According to PBEsol, the neutral Li interstitial in NiHgF6 (space group R-3, No. 148) (32-site supercell) has a M_tot per cell of 1 Bohr magnetons and a maximum spin magnetic moment on a single atom of 0.231 Bohr magnetons. At the PBEsol level, a Ru substitutional on Al in orthorhombic perovskite scandium orthoaluminate (on 1 of 8 sublattice sites) shows a M_tot per cell of 1 Bohr magnetons and a maximum spin magnetic moment on a single atom of 0.616 Bohr magnetons. According to r²SCAN, Bi substituting for Mn in Cs2MnBr6 (space group Fm-3m) (1 in 4) has a M_tot per cell of 10 Bohr magnetons and a maximum spin magnetic moment on a single atom of 3.274 Bohr magnetons. At the LDA level, a Pb substitutional on Cd in CdHgTe2 (space group I-42d, No. 122) (on 1 of 8 sublattice sites) shows a M_tot per cell of 0.002 Bohr magnetons and a maximum spin magnetic moment on a single atom of 0.000 Bohr magnetons. According to r²SCAN, an Ag substitutional on Ir in Ir2Ni8Zn (space group C2/m, No. 12) (on 1 of 6 sublattice sites) (remark: doubtful: two programs disagree under PBEsol) has a M_tot per cell of 18.07 Bohr magnetons. At the HLE16 level, a Cu substitutional on Cd (site 3 of 3) in Cd3Ga2HfO8 (space group P1, No. 1) (on 1 of 6 sublattice sites) shows a M_tot per cell of 1 Bohr magnetons and a maximum spin magnetic moment on a single atom of 0.469 Bohr magnetons. At the r2SCAN+D3(BJ) level, a vanadium substitutional on Al in zincblende aluminum monophosphide (on 1 of 27 sublattice sites) shows a M_tot per cell of 2 Bohr magnetons and a maximum spin magnetic moment on a single atom of 1.790 Bohr magnetons. At the r2SCAN+D3(BJ) level, a vanadium substitutional on Ge in germanium(IV) oxide (GeO2) (space group I4/m, No. 87) (V doping level: 8.33%) shows a M_tot per cell of 1 Bohr magnetons and a maximum spin magnetic moment on a single atom of 0.841 Bohr magnetons. According to PBEsol, a Ca substitutional on Ti in rutile titanium(IV) oxide (on 1 of 16 sublattice sites) (remark: doubtful: the moment doesn't fit the electron count, so bands are partly filled on this k-mesh) has a M_tot per cell of 0.872 Bohr magnetons and a maximum spin magnetic moment on a single atom of 0.064 Bohr magnetons. At the r2SCAN+D3(BJ) level, a Sr substitutional on vanadium in tetragonal lanthanum orthovanadate (space group I41/amd, No. 141) (on 1 of 6 sublattice sites) shows a M_tot per cell of 3 Bohr magnetons and a maximum spin magnetic moment on a single atom of 0.912 Bohr magnetons. At the r2SCAN+D3(BJ) level, N substituting for O in a sheet of TeO3 (1 in 24) shows a M_tot per cell of 1 Bohr magnetons and a maximum spin magnetic moment on a single atom of 0.800 Bohr magnetons. At the r2SCAN+D3(BJ) level, a neutral Hg vacancy in Mg3HgS4 (space group Cmmm) (32-atom cell) (remark: doubtful: the moment doesn't fit the electron count, so bands are partly filled on this k-mesh) shows a M_tot per cell of 0.511 Bohr magnetons and a maximum spin magnetic moment on a single atom of 0.043 Bohr magnetons. At the PBEsol level, a Ga substitutional on Pb in BaPbHf2O6 (space group Amm2, No. 38) (on 1 of 4 sublattice sites) shows a M_tot per cell of 1 Bohr magnetons and a maximum spin magnetic moment on a single atom of 0.230 Bohr magnetons. At the LDA level, a Br substitutional on Se in pyrite-type MgSe2 (on 1 of 16 sublattice sites) shows a M_tot per cell of 1 Bohr magnetons and a maximum spin magnetic moment on a single atom of 0.596 Bohr magnetons. At the PBEsol+SOC level, a Mn substitutional on Sn in chalcopyrite zinc tin diarsenide (space group I-42d, No. 122) (on 1 of 10 sublattice sites) shows a M_tot per cell of 3.038 Bohr magnetons, a maximum spin magnetic moment on a single atom of 3.124 Bohr magnetons and a highest atom-resolved orbital moment mL in absolute value of 0.015 Bohr magnetons. According to PBEsol, a Ge substitutional on vanadium in palmierite-type barium orthovanadate (on 1 of 8 sublattice sites) has a M_tot per cell of 1 Bohr magnetons and a maximum spin magnetic moment on a single atom of 0.284 Bohr magnetons. At the LDA level, a Mn substitutional on Sc in Sc4C3 (space group I-43d, No. 220) (on 1 of 16 sublattice sites) shows a M_tot per cell of 4 Bohr magnetons and a maximum spin magnetic moment on a single atom of 3.165 Bohr magnetons. According to HLE16, a neutral vacancy on the Br sublattice (site 2 of 2) in Rb4AuBr3 (space group Cmmm, No. 65) (32-site supercell) has a M_tot per cell of 1.005 Bohr magnetons and a maximum spin magnetic moment on a single atom of 0.010 Bohr magnetons. At the r²SCAN level, a Zr substitutional on Cd in hexagonal cadmium monosulfide (on 1 of 18 sublattice sites) (remark: doubtful: the moment doesn't fit the electron count, so bands are partly filled on this k-mesh) shows a M_tot per cell of 1.75 Bohr magnetons and a maximum spin magnetic moment on a single atom of 0.899 Bohr magnetons. At the WC level, a Co substitutional on Hg in tiemannite (mercury(II) selenide) (Co doping level: 6.25%) shows a M_tot per cell of 2.927 Bohr magnetons and a maximum spin magnetic moment on a single atom of 2.284 Bohr magnetons. At the PBEsol level, a Fe substitutional on Bi (7-fold site) in triclinic bismuth orthoniobate (on 1 of 4 sublattice sites) shows a M_tot per cell of 5 Bohr magnetons and a maximum spin magnetic moment on a single atom of 3.779 Bohr magnetons. According to PBEsol, a Hf substitutional on Ca (site 2 of 2) in two-layer pseudowollastonite (monocalcium silicate) (space group C2/c, No. 15) (on 1 of 6 sublattice sites) has a M_tot per cell of 1.938 Bohr magnetons. At the r²SCAN level, a Ga substitutional on Ge (site 2 of 2) in Ge2ZrTiO6 (space group R3m, No. 160) (on 1 of 6 sublattice sites) (remark: doubtful: two programs disagree under PBEsol) shows a M_tot per cell of 1.001 Bohr magnetons and a maximum spin magnetic moment on a single atom of 0.423 Bohr magnetons. At the r2SCAN+rVV10 level, a Cd substitutional on Al in Mn2CoAl (space group F-43m, No. 216) (on 1 of 8 sublattice sites) (remark: doubtful: the run may have ended in a false, metastable or unconverged electronic or spin state) shows a M_tot per cell of 63 Bohr magnetons and a maximum spin magnetic moment on a single atom of 3.657 Bohr magnetons.